compound & symmetry & system & functional & remark & result \\
\hline
InBi & P4/nmm & Au incorporated on the In sublattice, site fraction 1/16 & HSEsol & - & density of states N(E) averaged over approximately E$_F$ ± 0.4 eV 0.320 states/eV per atom \\
Zr5P2Se4 & C2/m & - & rVV10 & - & density of states N(E) averaged over approximately E$_F$ ± 0.4 eV 0.377 states/eV per atom \\
Pd7Cu2 & P-31m & Zn substituting for Cu, 16.7% Zn & PBEsol & - & density of states N(E) averaged over approximately E$_F$ ± 0.4 eV 1.161 states/eV per atom \\
Rh$_5$Sn & Cmmm & neutral Rh vacancy defect (site 3 of 3), 36 atoms/cell & BEEF-vdW & - & density of states N(E) averaged over approximately E$_F$ ± 0.4 eV 1.236 states/eV per atom \\
Ta4Cr2C3 & P3m1 & neutral Cr interstitial, 36-atom cell & GAM & - & density of states N(E) averaged over approximately E$_F$ ± 0.4 eV 0.511 states/eV per atom \\
HfNiGe & Pnma & - & SOGGA & - & density of states N(E) averaged over approximately E$_F$ ± 0.4 eV 0.402 states/eV per atom \\
Pd$_2$AgCu$_5$ & I4/mmm & Ga incorporated on the Cu sublattice (next to 2 Ag, 6 Cu and 4 Pd), site fraction 1/20 & HISS & - & density of states N(E) averaged over approximately E$_F$ ± 0.4 eV 0.193 states/eV per atom \\
tetragonal U$_3$Si & - & Ge incorporated on the Si sublattice, doped with 25% germanium & PBEsol & - & density of states N(E) averaged over approximately E$_F$ ± 0.4 eV 2.194 states/eV per atom \\
RuRh$_3$Co$_2$Al$_6$ & P4/mmm & neutral Co vacancy defect, 48 atoms/cell & r2SCAN+rVV10 & - & density of states N(E) averaged over approximately E$_F$ ± 0.4 eV 0.309 states/eV per atom; DOS spin polarization near E$_F$ 11.08 %; net spin magnetization integrated over the cell 2.624 Bohr magnetons; max. atomic spin moment m$_s$ 0.794 Bohr magnetons \\
TaW$_3$ & P4/mmm & Mo incorporated on the W sublattice (next to 8 W), site fraction 1/24 & N12 & - & density of states N(E) averaged over approximately E$_F$ ± 0.4 eV 0.417 states/eV per atom \\
ordered Ta$_{0.5}$Nb$_{0.5}$WSe$_4$ & P3m1 & Mo incorporated on the W sublattice (site 2 of 2), site fraction 1/8 & HSE06 & doubtful: the cells may differ in a second way, such as a distortion that only some of them made, so their differences needn't come from the stated change & density of states N(E) averaged over approximately E$_F$ ± 0.4 eV 0.291 states/eV per atom \\
Zr$_4$PtGa$_3$ & Pmm2 & - & PBEsol & - & density of states N(E) averaged over approximately E$_F$ ± 0.4 eV 0.715 states/eV per atom \\
Ag3Cu & P4/nmm & - & HSE06 & - & density of states N(E) averaged over approximately E$_F$ ± 0.4 eV 0.232 states/eV per atom \\
Ta$_3$Ti$_2$V$_2$C$_7$ & R$\bar{3}$m & Ge incorporated on the C sublattice (next to 3 Ta and 3 Ti), doped with 14.3% germanium & PBEsol & - & density of states N(E) averaged over approximately E$_F$ ± 0.4 eV 0.421 states/eV per atom \\
Ta2PdS6 & C2/m & Ge substituting for S (site 3 of 3), 1 in 18 & r2SCAN-L & - & density of states N(E) averaged over approximately E$_F$ ± 0.4 eV 0.231 states/eV per atom \\
SnCuAg$_{2}$Se$_{4}$ & I$\bar{4}$2m, no. 121 & neutral Se$_\text{Sn}$ defect, supercell of 32 atoms & LDA & - & density of states N(E) averaged over approximately E$_F$ ± 0.4 eV 0.489 states/eV per atom \\
Ti$_4$ZnN$_2$ & Cmcm & neutral Ti vacancy defect (4-fold site), 42 atoms/cell & PBEsol & - & density of states N(E) averaged over approximately E$_F$ ± 0.4 eV 0.530 states/eV per atom \\
TaNb$_5$As$_2$P$_4$ & Cm & neutral As vacancy defect (site 2 of 2), 36 atoms/cell & SG4 & - & density of states N(E) averaged over approximately E$_F$ ± 0.4 eV 0.375 states/eV per atom \\
V$_2$NiSi$_2$ & C2/m & Fe incorporated on the Ni sublattice, site fraction 1/6 & SOGGA & - & density of states N(E) averaged over approximately E$_F$ ± 0.4 eV 0.714 states/eV per atom \\
TiAl3-type Pd3In & I4/mmm & - & HISS & - & density of states N(E) averaged over approximately E$_F$ ± 0.4 eV 0.248 states/eV per atom \\
WSe$_6$ICl$_6$ & P$\bar{1}$ & neutral Se vacancy defect (site 3 of 3), 28 atoms/cell & HSE06+D3(BJ) & doubtful: the run may have ended in a false, metastable or unconverged electronic or spin state & density of states N(E) averaged over approximately E$_F$ ± 0.4 eV 0.316 states/eV per atom \\
PtAg$_5$ & C2/m & - & PBEsol & - & density of states N(E) averaged over approximately E$_F$ ± 0.4 eV 0.326 states/eV per atom \\
V$_2$AlC MAX phase & P6$_3$/mmc & - & optB86b-vdW & - & density of states N(E) averaged over approximately E$_F$ ± 0.4 eV 0.555 states/eV per atom \\
Y5Ni2As & Fmmm & - & HSEsol & - & density of states N(E) averaged over approximately E$_F$ ± 0.4 eV 0.646 states/eV per atom \\